First-principles data

formula & space group & system & functional & remark & result \\
\hline
Y$_3$Pt$_2$Si$_3$ & Cmcm, No. 63 & (010) surface, d$_{slab}$ = 10.3 Å & r2SCAN & - & mean distance to the nearest neighbour 2.633 Å; distance between the film's outermost nuclei 8.115 Å; shortest distance between two atoms 2.339 Å \\
TaCrN & P31m, No. 157 & (10-10) surface, d$_{slab}$ = 13.1 Å & r2SCAN & doubtful & surface energy 1.9 J/m² \\
SrMgInAl$_2$ & Imm2, No. 44 & Ca$_{\mathrm{Sr}}$, 1/9 substitution & r2SCAN & - & lattice constant a 4.490 Å; lattice constant b 4.554 Å; lattice constant c 12.09 Å; mean distance from the doped site to its 16 nearest neighbours 3.610 Å; change in volume per atom -0.602 % \\
Sc$_2$IrNi$_3$ & R-3m, No. 166 & V$_{\mathrm{Sc}}^{×}$, 24-atom simulation cell & rMS-RPBEl & - & density of states within about 0.4 eV of the Fermi level 0.869 states/eV per atom \\